DFT results

AuPdVTa5 (space group Pm, monoclinic), 2 + 2 superlattice | r²SCAN | net magnetic moment μ 0.20 μ_B/atom
MoNbAs2 (space group Imm2, orthorhombic), 1 + 1 superlattice | GGA-PBEsol | average volume per atom 16.5 Å^3/atom
NiPdGe (space group P4/nmm, tetragonal) | HSE | calculated energy band gap 0.00 eV
Ga4LaCa (space group F-43m, cubic) | r²SCAN | average DOS within approximately ±0.4 eV of the Fermi level 0.497 states/eV per atom
Al2AuAgS4 (space group P3m1, trigonal), 3 + 3 superlattice | r²SCAN | E_form -0.78 eV atom⁻¹
Sr4BiSbBr2 (space group P21/m), 2 + 2 superlattice | mBEEF (remark: doubtful: it includes the strain energy of another functional's geometry) | E_form -1.60 eV atom⁻¹
Heusler Ru2VSi | r²SCAN (remark: not the ground state; doubtful: two programs disagree under PBEsol) | absorption index k at 193 nm 2.650
Rh3Hf2 (space group I4/mmm, tetragonal) | GGA-PBEsol | average DOS within approximately ±0.4 eV of the Fermi level 0.619 states/eV per atom